First-principles data

crystal & symmetry & system & functional & remark & result \\
\hline
A15 Nb3Ge & Pm-3n & Mg substituting for Nb, 4.17% Mg & PBEsol & - & near-Fermi-level density of states (DOS, window half-width ≈ 0.4 eV) 0.921 states/eV per atom \\
TaNb$_{5}$Co$_{4}$Cu$_{2}$ & I4/mmm & - & BEEF-vdW & doubtful: it includes the strain energy of another functional's geometry & mixing energy relative to Ta$_{3}$Co$_{2}$Cu and Nb$_{3}$Co$_{2}$Cu in the P4/mmm structure -4.392 meV/atom \\
CuHg$_{2}$InS$_{4}$ & Pmn2$_{1}$ & Ni$_\text{Cu}$ center, substitution level 1/4 & r²SCAN & - & total spin moment per cell 1.074 Bohr magnetons; maximum local spin moment 0.948 Bohr magnetons \\
Sr$_{4}$HgPb$_{2}$ & R$\bar{3}$m & Sc$_\text{Sr}$ center (7-fold site), substitution level 1/16 & r2SCAN+rVV10 & - & substitution energy 1.39 eV \\
BeZnTe$_{2}$ & P3m1 & neutral Zn$_\text{Te}$ center (next to 1 Be and 3 Zn), 36 atoms per supercell & HSE06 & - & mean radial displacement of the defect's first coordination shell (positive outward) -0.138 Å; largest displacement of a host atom 0.418 Å \\
MgHN & Ama2 & - & GW (G0W0 from r2SCAN) & - & calculated largest energy gap near the Fermi level 4.476 eV; calculated energy gap between occupied and unoccupied states 4.476 eV \\
Hf$_{2}$NbAg & P4/mmm & neutral Vac$_\text{Nb}$ center, 32 atoms per supercell & HSEsol & - & near-Fermi-level density of states (DOS, window half-width ≈ 0.4 eV) 0.827 states/eV per atom \\
Ba$_{2}$AuO$_{2}$Br & R$\bar{3}$m & (11$\bar{2}$0) facet, t$_{film}$ = 6.4 Å & r2SCAN+D4 & - & E$_{vac}$ − E$_{VBM}$ 3.59 eV \\
HgZn$_{5}$Se$_{2}$Te$_{4}$ & P3 & Bi$_\text{Se}$ center (next to 4 Zn), x_Bi = 16.7% & r²SCAN & - & unit cell dimension a 7.410 Å; c-axis length 7.073 Å; average distance from the dopant site to its 4 nearest neighbors 2.647 Å; change in average atomic volume 1.538 % \\
Al6As5Sb & P-4m2 & Sn substituting for Al (site 3 of 3), 1 in 12 & MACE-MPA-0 (machine-learned potential) & - & substitution energy 0.83 eV \\
TiMo3Ga2C2 & P3m1 & (11-20) surface, 6.1 Å film & HSE06 & - & E$_{vac}$ − E$_{F}$ 3.76 eV \\
Sc$_{8}$Ir$_{2}$Cu$_{3}$AuIn$_{2}$ & Pm & - & HSE06 & - & calculated band-gap energy 0.00 eV \\
TiCoP & Pnma & (010) surface, 5.3 Å film & HSEsol & doubtful: it includes the strain energy of another functional's geometry & surface energy 3.12 J m-2 \\
MoWCo4Ni2 & Cmmm & - & mBEEF & - & atomic volume 11.2 Å³/atom \\
TiSe$_{2}$ & C2/m & In$_\text{Ti}$ center, substitution level 1/12 & optPBE-vdW & - & near-Fermi-level density of states (DOS, window half-width ≈ 0.4 eV) 0.282 states/eV per atom \\
Fe$_{3}$Co$_{2}$Pt$_{2}$Ni$_{5}$ & Pmm2 & neutral Vac$_\text{Ni}$ center (site 2 of 5), 48 atoms per supercell & PBEsol & - & near-Fermi-level density of states (DOS, window half-width ≈ 0.4 eV) 0.866 states/eV per atom; spin polarization near the Fermi level -42.21 %; total spin moment per cell 61.73 Bohr magnetons; maximum local spin moment 2.976 Bohr magnetons \\
Al$_{4}$NP$_{3}$ & Amm2 & - & r²SCAN & - & calculated energy gap between occupied and unoccupied states 0.122 eV \\
Rb$_{2}$UO$_{4}$ & I4/mmm & (1 0 0) facet, t$_{film}$ = 8.7 Å & PET-OMat-S (machine-learned potential) & - & surface energy 0.48 J m-2 \\
TiS$_{2}$ & I4$_{1}$/amd & Ga$_\text{Ti}$ center, substitution level 1/8 & PET-OMat-S (machine-learned potential) & - & substitution energy 3.43 eV \\
Mo3Al2C & P4132 & Hg substituting for Al, 1 in 8 & r2SCAN+SOC & - & near-Fermi-level density of states (DOS, window half-width ≈ 0.4 eV) 0.595 states/eV per atom \\
ScMoO$_{4}$F & C2/m & (1 1 0) facet, t$_{film}$ = 10.5 Å & LDA & doubtful: it includes the strain energy of another functional's geometry & surface energy 0.61 J m-2 \\
Cr$_{2}$Rh$_{3}$Zn & P4/mmm & (1 0 1) facet, t$_{film}$ = 8.5 Å & HSE06 & - & E$_{vac}$ − E$_{F}$ 3.96 eV \\
Ga$_{6}$Te$_{4}$SeS & Cm & 2D slab, 1-layer-thick film & HSE12 & doubtful & E$_{vac}$ − E$_{VBM}$ 5.89 eV \\
Ge$_{2}$SSe & - & 2D slab & LDA & - & E$_{vac}$ − E$_{VBM}$ 4.65 eV \\